First-principles data

crystal & symmetry & method & remark & alloy formation enthalpy from the Immm parent compounds RbNa$_2$F$_3$ and RbK$_2$F$_3$ [meV per atom] \\
\hline
Rb$_2$K$_3$NaF$_6$ & C2, #5 & r²SCAN+D3(BJ) & doubtful: it includes the strain energy of another functional's geometry & 15.02 \\
RbKNaF$_3$ & Imm2, #44 & r²SCAN+D3(BJ) & doubtful: it includes the strain energy of another functional's geometry & 28.60 \\